| Formula | Space group | measured | Functional | Result |
|---|---|---|---|---|
| erbium nickel indium germanide (Er4Ni2InGe4) | C2/m | - | r2SCAN meta-GGA | mean imaginary dielectric constant ε₂ due to interband transitions at wavelengths of 800 to 2500 nm 25 |
| MnCPH6Cl3 | P1 | - | r²SCAN+rVV10 | average net Bader charge per Mn atom 1.41 e; average net Bader charge per C atom -0.79 e; average net Bader charge per P atom 2.70 e; average net Bader charge per H atom -0.18 e; average net Bader charge per Cl atom -0.74 e |
| barium beryllium phosphide (Ba2BeP2) | Ibam | - | r²SCAN+rVV10 | electron density-of-states effective mass 0.47 m₀; electron effective density of states (Nc) at room temperature 8e+18 cm^-3; energy offset of the second conduction band from the first 0.21 eV; hole eff. mass 0.54 m₀; hole density-of-states effective mass 2.9 m₀; valence band effective density of states N_v at room temperature 1.3e+20 cm^-3 |
| yttrium iron iridium boride (Y2Fe2Ir3B4) | Fmmm | - | r2SCAN meta-GGA | volume dependence of the magnetic moment, ∂ln m/∂ln V 1.18; bulk modulus under hydrostatic loading 196 GPa |
| Y8Sn5Ge | I-4 | - | r2SCAN meta-GGA | shear modulus of elasticity 38.8 GPa; Young's modulus E 97.1 GPa; Poisson coefficient 0.25; density ρ 5.82 g/cm^3; bulk modulus under hydrostatic loading 64.5 GPa; universal anisotropy index A^U 0.36 |
| francium gold selenide (Fr3AuSe2) | R-3c | - | r²SCAN+rVV10 | volume 45.1 Å³/atom |
| Nb-Pd compound NbPd2 | Immm | - | r2SCAN meta-GGA | abs. cross section per particle volume (small sphere in water, 400–700 nm) 11 μm²/μm³; abs. cross section per particle volume (small sphere in water, 700–1350 nm) 4.5 μm²/μm³ |
| Hg2CuBS4 | I-4 | - | r2SCAN meta-GGA | average net Bader charge per Cu atom 0.54 e; average net Bader charge per Hg atom 0.58 e; average net Bader charge per B atom 1.60 e; average net Bader charge per S atom -0.83 e |
| LaBiSb2 | P4/mmm | - | r²SCAN+rVV10 | average net Bader charge per La atom 1.49 e; average net Bader charge per Bi atom -0.16 e; average net Bader charge per Sb atom -0.67 e |
| double perovskite IrMgNd2O6 | - | - | r2SCAN meta-GGA | b-axis hole mass m_h,b 2.5 m₀; m_h at 12° to [100] 8.7 m₀; hole effective mass at 12° from the c* axis 35 m₀ |
| Ba3InSe4Cl | I4/mcm | - | r²SCAN+rVV10 shifted to the HSE06 gap | ordinary-ray index of refraction at a wavelength of 589 nm 2.37; RI at 589 nm (along c) 2.46 |
| titanium niobium gallium carbide (Ti2Nb4Ga3C3) | C2/c | - | r2SCAN meta-GGA | EFG tensor eigenvalue V_zz for Ti 1.02 ×10²¹ V/m²; EFG asymmetry parameter η at the Ti site 0.39; Ti quadrupolar coupling magnitude 6.09 MHz; highest Ti NQR frequency 1.28 MHz |
| K2Ti2O3Se2 | C2/m | - | r²SCAN shifted to the HSE06 gap | calculated offset of the absorption onset above the band gap 0.15 eV; E_onset (direct absorption, α = 10/μm) 3.31 eV; direct-transition absorption coefficient α(589 nm) 0.00 per μm; ideal solar cell efficiency for a 0.5 μm thick absorber with direct absorption only 10.6 % |
| titanium iridium germanide (Ti2Ir5Ge) | Pbam | - | r2SCAN meta-GGA | EFG tensor eigenvalue V_zz for Ti -1.47 ×10²¹ V/m²; EFG asymmetry parameter η at the Ti site 0.23; Ti quadrupolar coupling magnitude 8.79 MHz; highest Ti NQR frequency 1.87 MHz; EFG tensor eigenvalue V_zz for Ge 6.15 ×10²¹ V/m²; EFG asymmetry parameter η at the Ge site 0.92 |
| potassium lithium molybdenum fluoride (KLi2MoF6) | C2 | - | r²SCAN+U | E_hull 32 meV atom⁻¹; density ρ 2.95 g/cm^3 |
| Ag2Au3In2 | C2/m | - | r2SCAN meta-GGA | distance between the nearest gold and indium atoms 2.88 Å; distance between the nearest silver and gold atoms 2.91 Å |
| strontium cobalt palladium oxide (SrCo3Pd4O12) | Im-3 | - | r²SCAN+U | volume 10.7 Å³/atom |
| Cs3PrAc2O6 | C2/m | - | r2SCAN meta-GGA | average electron effective mass 0.54 m₀ |
| C18H32CdN6O8 | C2 | - | r²SCAN+rVV10 | electron density-of-states effective mass 9.2 m₀; electron effective density of states (Nc) at room temperature 7e+20 cm^-3; energy offset of the second conduction band from the first 0.00 eV; hole eff. mass 12 m₀; hole density-of-states effective mass 10 m₀; valence band effective density of states N_v at room temperature 7.9e+20 cm^-3 |
| Rb4GeO4 | P2_1/c | - | HSE06 hybrid DFT | calculated min. direct gap 4.30 eV; bandgap calculated with spin–orbit coupling (SOC) 4.21 eV |
| cobalt aluminum boride (Co2AlB2) | P4/mbm | - | r2SCAN meta-GGA | interband ε_2 at 0.5 eV 50; interband ε_2 at 0.75 eV 47; interband ε_2 at 1 eV 35; interband ε_2 at 1.25 eV 26; interband ε_2 at 1.5 eV 17; interband ε_2 at 2 eV 9.3 |
| Pd-Cu-Au compound Pd5Cu4Au | P4/mmm | - | r2SCAN meta-GGA | 4d orbital population per Pd atom (occupied states) 9.5; occupied Pd 4d band centre relative to E_F -2.29 eV; 3d orbital population per Cu atom (occupied states) 9.8; occupied Cu 3d band centre relative to E_F -1.96 eV; 5d orbital population per Au atom (occupied states) 9.7; occupied Au 5d band centre relative to E_F -3.78 eV |
| GaZnCuMg3Y3 | P-6 | - | r2SCAN meta-GGA | interband ε_2 at 3 eV 8.1; interband ε_2 at 5 eV 6.9 |
| Li3LaU2Se6 | C2/m | - | r2SCAN meta-GGA | 5d orbital population per La atom (occupied states) 1.8; 4f orbital population per La atom (occupied states) 0.2; band center ε_4f − E_VBM of occupied La states -2.66 eV; 6d orbital population per U atom (occupied states) 2.0; 5f orbital population per U atom (occupied states) 3.1; band center ε_5f − E_VBM of occupied U states -0.48 eV |
| La4Bi2AsP | P2/m | - | r²SCAN+rVV10 | occupied Bi 6p band centre relative to E_F -1.47 eV; 4s orbital population per As atom (occupied states) 1.5; occupied As 4s band centre relative to E_F -9.92 eV; 4p orbital population per As atom (occupied states) 3.9; occupied As 4p band centre relative to E_F -2.01 eV; 3p orbital population per P atom (occupied states) 3.9 |
| strontium tantalum oxide (Sr4Ta2O9) | Pbcn | Sr4Ta2O9 (cubic): band gap = 4.81 eV (powder) | HSE06 hybrid DFT | calculated min. direct gap 5.74 eV; bandgap calculated with spin–orbit coupling (SOC) 5.74 eV; calculated spin-orbit-corrected direct band-gap energy 5.74 eV |
| Ti-W-Pd compound Ti4WPd3 | P4/mmm | - | r2SCAN meta-GGA | interband ε_2 at 3 eV 12; interband ε_2 at 5 eV 11 |
| La-Ir-Ga compound La2IrGa10 | I4/mmm | - | r2SCAN meta-GGA | CIE L* 82; a* value -1; CIELAB b* 1; CIELAB chroma 2 |
| Zr-Pt-Al compound Zr2Pt2Al | P4/mbm | - | r2SCAN meta-GGA | 4d orbital population per Zr atom (occupied states) 3.0; occupied Zr 4d band centre relative to E_F -2.86 eV; 5d orbital population per Pt atom (occupied states) 8.9; occupied Pt 5d band centre relative to E_F -4.08 eV; 3p orbital population per Al atom (occupied states) 2.4; occupied Al 3p band centre relative to E_F -2.85 eV |
| manganese gold nitride (Mn7AuN2) | P4/mmm | - | r2SCAN meta-GGA | average net Bader charge per Mn atom 0.68 e; average net Bader charge per Au atom -1.41 e; average net Bader charge per N atom -1.67 e |
| Y-Hf-Pd-Al compound YHfPd4Al2 | P-6m2 | - | r2SCAN meta-GGA | shear modulus of elasticity 44.5 GPa; Young's modulus E 120 GPa; Poisson coefficient 0.35; density ρ 8.72 g/cm^3; bulk modulus under hydrostatic loading 132 GPa; universal anisotropy index A^U 0.06 |
| rhodium tantalum sulfide (Rh2Ta9S6) | P-62m | - | r2SCAN meta-GGA | abs. cross section per particle volume (small sphere in water, 400–700 nm) 13 μm²/μm³; abs. cross section per particle volume (small sphere in water, 700–1350 nm) 4.2 μm²/μm³ |